When the initial uptake of tricarbonyl(trimethylenemethane)ruthenium after the inhibitor butylphosphonic acid (100 Pa; a full layer wherever it stays) on Mo(110) (clean) vs. a-SiO2 (4.1 OH nm⁻²) (precursor partial pressure 10 Pa) is calculated with transition-state theory on r2SCAN+rVV10 (no better than guessing on published processes) (remark: this method missed its lab check on sticking probabilities; first steps on ideal surfaces, not a film's selectivity; one patch of a glass that a learned potential made; the reference surface relaxed to a lower form; the slab has a lower form; this approach missed its lab check on selectivity; uptake on Mo(110) may be too low; uptake on SiO2 may be too high), the log10[uptake rate on Mo(110) / uptake rate on SiO2] at 150 °C is -72.0, the log10[uptake rate on Mo(110) / uptake rate on SiO2] at 250 °C is -58.4 and the log10[uptake rate on Mo(110) / uptake rate on SiO2] at 350 °C is -49.2.